Computed values

Task: estimate the PBE result for Mo$_2$Si$_5$C$_7$ in R3m.
Answer: average DOS within approximately ±0.4 eV of the Fermi level 0.269 states/eV per atom